First-principles data

| Crystal | System | Theory | Remark | Ground-state q_Bader(Ru) [e] | net Bader charge of the core-ionized ruthenium atom, core-hole charge included [e] |
|---|---|---|---|---|---|
| Ru(0001), with a quarter layer of O in hcp hollows (2×2) | surface Ru atom (bonded to O and 9 Ru, and to In of the adsorbate; 1.2 Å below the adsorbate-free surface's top heavy atom; one of 3 alike) beside intact adsorbed InMe3, coverage 0.99 per nm² | r2SCAN on r2SCAN+rVV10 geometries | at best metastable, as a reacted form is lower | 0.20 | -0.12 |